DFT results

tetragonal OsPdSb₂Ti₂ [No. 122] by r2SCAN + spin-orbit coupling => spin splitting ΔEVB 0.00 meV, conduction-electron spin splitting 0.00 meV
monoclinic AsEuLiS₃ [No. 14] by r2SCAN => percentage of solar radiation absorbed by an opaque slab 78 %, visible transmittance T_vis at a film thickness of 10 nm 81 %, width of the hyperbolic region 0.00 eV, average interband ε₂ between 800 and 2500 nm 3.3